Computed values

* gaseous MgCl(OSiMe3)⁺, doublet, cation of: chloro(trimethylsiloxo)magnesium: ωB97X-D3(BJ) ZPE 3.124 eV
* Li–Be pair (neutral atoms, isolated), lowest electronic state found, relative to the separate atoms: scalar-relativistic PBE0 (remark: not checked against measurements) interaction potential at an internuclear distance of 2 Å 0.059 eV, interaction potential at an internuclear distance of 2.2 Å -0.321 eV
* P-doped 2H-MoS2 (P63/mmc) with 1% of S sites substituted (3.7×10²⁰ cm⁻³), bulk layered crystal, periodic array of neutral dopants, at the undoped r2SCAN+rVV10 lattice, no spin-orbit coupling: r2SCAN on r2SCAN+rVV10 geometries (remark: not checked against measurements) depth of the Fermi level below the VBM (pristine host, same hole density, compensating jellium) 0.240 eV
* hydroxylated m-ZrO2(-111) surface (4.5 bridging OH/nm²), reaction [C4H11O3P]* + Ru(tmm)(CO)3 → [C4H11O3P]Ru(tmm)(CO)2* + CO (Ru(tmm)(CO)3 = tricarbonyl(trimethylenemethane)ruthenium) at a full inhibitor layer of butylphosphonic acid (bound by BuPO3H2 + OH* → PC4H10O3* + H2O; 4.5 per nm²), less one molecule per cell,, 1.33 nm² cell, gas at 10 Pa: transition-state theory on ωB97M-V//r2SCAN+rVV10 (remark: not checked against measurements; the reference layer relaxed to a lower form; with estimated vibrations) k_B T² d ln k_des/dT for the gaseous product at 250 °C 0.20 eV, decadic logarithm of the rate constant for release of the gaseous product from the surface in s⁻¹ at 250 °C 10.2